Compound, Case, Functional, Remark, Result
pair of neutral Re and Pb atoms in vacuum, "ΔE = E_pair − ΣE_atom, lowest electronic state identified", scalar-relativistic r2SCAN, "not checked against measurements; lacks spin-orbit coupling, which matters here", energy relative to the separated atoms at R = 1.2 Å 149.1 eV; energy relative to the separated atoms at R = 1.3 Å 98.37 eV; energy relative to the separated atoms at R = 1.4 Å 65.29 eV; energy relative to the separated atoms at R = 1.5 Å 42.91 eV; energy relative to the separated atoms at R = 1.6 Å 28.15 eV; energy relative to the separated atoms at R = 1.8 Å 10.78 eV
an isolated pair of neutral K and Ta atoms, "lowest electronic state found, relative to the separate atoms", scalar-relativistic CCSD(T), not checked against measurements, energy relative to the separated atoms at R = 0.45 Å 2569.9 eV; energy relative to the separated atoms at R = 0.5 Å 1837.9 eV; energy relative to the separated atoms at R = 0.6 Å 1011.0 eV; energy relative to the separated atoms at R = 0.7 Å 596.9 eV; energy relative to the separated atoms at R = 0.8 Å 362.4 eV; energy relative to the separated atoms at R = 0.9 Å 225.2 eV
pair of neutral S and Sc atoms in vacuum, "ΔE = E_pair − ΣE_atom, lowest electronic state identified", scalar-relativistic r2SCAN, not checked against measurements, energy relative to the separated atoms at R = 0.15 Å 11585.3 eV; energy relative to the separated atoms at R = 0.2 Å 6646.1 eV; energy relative to the separated atoms at R = 0.25 Å 4243.1 eV; energy relative to the separated atoms at R = 0.3 Å 2886.8 eV; energy relative to the separated atoms at R = 0.35 Å 1976.1 eV; energy relative to the separated atoms at R = 0.4 Å 1395.0 eV
pair of neutral Mg and Cs atoms in vacuum, "ΔE = E_pair − ΣE_atom, lowest electronic state identified", scalar-relativistic ωB97M-V, not checked against measurements, energy relative to the separated atoms at R = 0.5 Å 1243.5 eV; energy relative to the separated atoms at R = 0.6 Å 742.2 eV; energy relative to the separated atoms at R = 0.7 Å 458.6 eV; energy relative to the separated atoms at R = 0.8 Å 286.6 eV; energy relative to the separated atoms at R = 0.9 Å 185.6 eV; energy relative to the separated atoms at R = 1 Å 125.9 eV
pair of neutral Si and Tl atoms in vacuum, "ΔE = E_pair − ΣE_atom, lowest electronic state identified", scalar-relativistic ωB97M-V, "not checked against measurements; lacks spin-orbit coupling, which matters here", energy relative to the separated atoms at R = 1.6 Å 10.00 eV; energy relative to the separated atoms at R = 1.8 Å 3.471 eV; energy relative to the separated atoms at R = 2 Å 0.543 eV; energy relative to the separated atoms at R = 2.2 Å -1.100 eV; energy relative to the separated atoms at R = 2.4 Å -1.788 eV
pair of neutral Ca and In atoms in vacuum, "ΔE = E_pair − ΣE_atom, lowest electronic state identified", scalar-relativistic MP2, not checked against measurements, energy relative to the separated atoms at R = 0.7 Å 582.3 eV; energy relative to the separated atoms at R = 0.8 Å 354.0 eV; energy relative to the separated atoms at R = 0.9 Å 226.7 eV; energy relative to the separated atoms at R = 1 Å 151.2 eV; energy relative to the separated atoms at R = 1.1 Å 103.3 eV; energy relative to the separated atoms at R = 1.2 Å 71.42 eV
neutral S atom interacting with a second neutral S atom in vacuum, "ΔE = E_pair − ΣE_atom, lowest electronic state identified", scalar-relativistic Hartree-Fock, not checked against measurements, energy relative to the separated atoms at R = 1 Å 72.93 eV; energy relative to the separated atoms at R = 1.1 Å 45.44 eV; energy relative to the separated atoms at R = 1.2 Å 26.82 eV; energy relative to the separated atoms at R = 1.3 Å 14.73 eV; energy relative to the separated atoms at R = 1.4 Å 7.129 eV; energy relative to the separated atoms at R = 1.5 Å 2.499 eV
pair of neutral B and Ca atoms in vacuum, "ΔE = E_pair − ΣE_atom, lowest electronic state identified", scalar-relativistic PBE0, not checked against measurements, energy relative to the separated atoms at R = 1.4 Å 5.495 eV; energy relative to the separated atoms at R = 1.5 Å 3.849 eV; energy relative to the separated atoms at R = 1.6 Å 2.624 eV; energy relative to the separated atoms at R = 1.8 Å 0.567 eV; energy relative to the separated atoms at R = 2 Å -0.604 eV; energy relative to the separated atoms at R = 2.2 Å -1.046 eV
pair of neutral Fe and Xe atoms in vacuum, "ΔE = E_pair − ΣE_atom, lowest electronic state identified", scalar-relativistic CCSD(T), not checked against measurements, energy relative to the separated atoms at R = 1.1 Å 107.2 eV; energy relative to the separated atoms at R = 1.3 Å 48.30 eV; energy relative to the separated atoms at R = 1.4 Å 32.45 eV; energy relative to the separated atoms at R = 1.5 Å 22.05 eV; energy relative to the separated atoms at R = 1.6 Å 15.16 eV; energy relative to the separated atoms at R = 1.8 Å 7.518 eV
an isolated pair of neutral Sb and Cs atoms, "lowest electronic state found, relative to the separate atoms", scalar-relativistic MP2, not checked against measurements, energy relative to the separated atoms at R = 1 Å 331.9 eV; energy relative to the separated atoms at R = 1.1 Å 220.5 eV; energy relative to the separated atoms at R = 1.2 Å 150.5 eV; energy relative to the separated atoms at R = 1.3 Å 104.8 eV; energy relative to the separated atoms at R = 1.4 Å 73.76 eV; energy relative to the separated atoms at R = 1.5 Å 52.04 eV
pair of neutral Cl and Xe atoms in vacuum, "ΔE = E_pair − ΣE_atom, lowest electronic state identified", scalar-relativistic LDA, not checked against measurements, energy relative to the separated atoms at R = 1.2 Å 81.69 eV; energy relative to the separated atoms at R = 1.3 Å 55.16 eV; energy relative to the separated atoms at R = 1.4 Å 37.14 eV; energy relative to the separated atoms at R = 1.5 Å 25.10 eV; energy relative to the separated atoms at R = 1.6 Å 17.07 eV; energy relative to the separated atoms at R = 1.8 Å 7.709 eV
pair of neutral Ga and W atoms in vacuum, "ΔE = E_pair − ΣE_atom, lowest electronic state identified", scalar-relativistic ωB97M-V, not checked against measurements, energy relative to the separated atoms at R = 0.35 Å 7993.5 eV; energy relative to the separated atoms at R = 0.4 Å 5402.4 eV; energy relative to the separated atoms at R = 0.45 Å 3785.8 eV; energy relative to the separated atoms at R = 0.5 Å 2721.1 eV; energy relative to the separated atoms at R = 0.6 Å 1445.2 eV; energy relative to the separated atoms at R = 0.7 Å 787.2 eV
an isolated pair of neutral Ti and Br atoms, "lowest electronic state found, relative to the separate atoms", scalar-relativistic ωB97M-V, not checked against measurements, energy relative to the separated atoms at R = 1.2 Å 52.31 eV; energy relative to the separated atoms at R = 1.3 Å 33.94 eV; energy relative to the separated atoms at R = 1.4 Å 21.42 eV; energy relative to the separated atoms at R = 1.5 Å 12.92 eV; energy relative to the separated atoms at R = 1.6 Å 7.121 eV; energy relative to the separated atoms at R = 1.8 Å 0.534 eV
pair of neutral Si and Cu atoms in vacuum, "ΔE = E_pair − ΣE_atom, lowest electronic state identified", scalar-relativistic r2SCAN, not checked against measurements, energy relative to the separated atoms at R = 1.1 Å 32.87 eV; energy relative to the separated atoms at R = 1.2 Å 20.31 eV; energy relative to the separated atoms at R = 1.3 Å 12.33 eV; energy relative to the separated atoms at R = 1.4 Å 7.101 eV; energy relative to the separated atoms at R = 1.5 Å 3.612 eV; energy relative to the separated atoms at R = 1.6 Å 1.140 eV
an isolated pair of neutral Sc and I atoms, "lowest electronic state found, relative to the separate atoms", scalar-relativistic MP2, not checked against measurements, energy relative to the separated atoms at R = 1.3 Å 58.32 eV; energy relative to the separated atoms at R = 1.4 Å 40.50 eV; energy relative to the separated atoms at R = 1.5 Å 27.58 eV; energy relative to the separated atoms at R = 1.6 Å 17.87 eV; energy relative to the separated atoms at R = 1.8 Å 6.168 eV; energy relative to the separated atoms at R = 2 Å 0.433 eV
pair of neutral C and Al atoms in vacuum, "ΔE = E_pair − ΣE_atom, lowest electronic state identified", scalar-relativistic CCSD(T), not checked against measurements, energy relative to the separated atoms at R = 0.07 Å 10151.3 eV; energy relative to the separated atoms at R = 0.1 Å 6035.0 eV; energy relative to the separated atoms at R = 0.125 Å 4238.4 eV; energy relative to the separated atoms at R = 0.15 Å 3128.6 eV; energy relative to the separated atoms at R = 0.2 Å 1899.8 eV; energy relative to the separated atoms at R = 0.25 Å 1260.6 eV
an isolated pair of neutral Sb and Tl atoms, "lowest electronic state found, relative to the separate atoms", scalar-relativistic Hartree-Fock, not checked against measurements, energy relative to the separated atoms at R = 0.9 Å 568.8 eV; energy relative to the separated atoms at R = 1 Å 364.8 eV; energy relative to the separated atoms at R = 1.1 Å 233.4 eV
pair of neutral Cu and Ru atoms in vacuum, "ΔE = E_pair − ΣE_atom, lowest electronic state identified", scalar-relativistic ωB97M-V, not checked against measurements, energy relative to the separated atoms at R = 1.3 Å 29.00 eV; energy relative to the separated atoms at R = 1.4 Å 17.98 eV; energy relative to the separated atoms at R = 1.5 Å 11.10 eV; energy relative to the separated atoms at R = 1.6 Å 6.506 eV; energy relative to the separated atoms at R = 1.8 Å 1.302 eV; energy relative to the separated atoms at R = 2 Å -0.841 eV
an isolated pair of neutral Y and Ag atoms, "lowest electronic state found, relative to the separate atoms", scalar-relativistic PBE0, not checked against measurements, energy relative to the separated atoms at R = 1.3 Å 52.91 eV; energy relative to the separated atoms at R = 1.4 Å 34.65 eV; energy relative to the separated atoms at R = 1.5 Å 22.74 eV; energy relative to the separated atoms at R = 1.6 Å 14.87 eV; energy relative to the separated atoms at R = 1.8 Å 6.183 eV; energy relative to the separated atoms at R = 2 Å 2.095 eV
pair of neutral Ar and I atoms in vacuum, "ΔE = E_pair − ΣE_atom, lowest electronic state identified", scalar-relativistic ωB97M-V, not checked against measurements, energy relative to the separated atoms at R = 0.25 Å 9869.1 eV; energy relative to the separated atoms at R = 0.3 Å 6525.8 eV; energy relative to the separated atoms at R = 0.35 Å 4405.0 eV; energy relative to the separated atoms at R = 0.4 Å 3097.9 eV; energy relative to the separated atoms at R = 0.45 Å 2258.2 eV; energy relative to the separated atoms at R = 0.5 Å 1698.5 eV
pair of neutral P and V atoms in vacuum, "ΔE = E_pair − ΣE_atom, lowest electronic state identified", scalar-relativistic LDA, not checked against measurements, energy relative to the separated atoms at R = 1.6 Å -0.418 eV; energy relative to the separated atoms at R = 1.8 Å -3.469 eV; energy relative to the separated atoms at R = 2 Å -4.236 eV
an isolated pair of neutral Tc and Tl atoms, "lowest electronic state found, relative to the separate atoms", scalar-relativistic Hartree-Fock, "not checked against measurements; lacks spin-orbit coupling, which matters here", energy relative to the separated atoms at R = 1.1 Å 188.4 eV; energy relative to the separated atoms at R = 1.2 Å 126.3 eV; energy relative to the separated atoms at R = 1.3 Å 86.47 eV; energy relative to the separated atoms at R = 1.4 Å 59.89 eV; energy relative to the separated atoms at R = 1.5 Å 41.66 eV; energy relative to the separated atoms at R = 1.6 Å 28.76 eV
pair of neutral Cu and Br atoms in vacuum, "ΔE = E_pair − ΣE_atom, lowest electronic state identified", scalar-relativistic CCSD(T), not checked against measurements, energy relative to the separated atoms at R = 0.25 Å 10337.4 eV; energy relative to the separated atoms at R = 0.8 Å 294.5 eV; energy relative to the separated atoms at R = 0.9 Å 168.5 eV; energy relative to the separated atoms at R = 1 Å 99.78 eV; energy relative to the separated atoms at R = 1.1 Å 60.47 eV; energy relative to the separated atoms at R = 1.2 Å 36.79 eV
an isolated pair of neutral N and Sb atoms, "lowest electronic state found, relative to the separate atoms", scalar-relativistic LDA, not checked against measurements, energy relative to the separated atoms at R = 0.15 Å 11621.4 eV; energy relative to the separated atoms at R = 0.2 Å 6741.2 eV; energy relative to the separated atoms at R = 0.25 Å 4174.9 eV; energy relative to the separated atoms at R = 0.3 Å 2737.5 eV; energy relative to the separated atoms at R = 0.35 Å 1895.0 eV; energy relative to the separated atoms at R = 0.4 Å 1368.0 eV